Q: What does PBEsol give for Rb3LaI6 (rubidium lanthanum iodide) (space group C2/m) (remark: doubtful)?
A: The hole mass (harmonic mean over directions) is 6.744 m_e.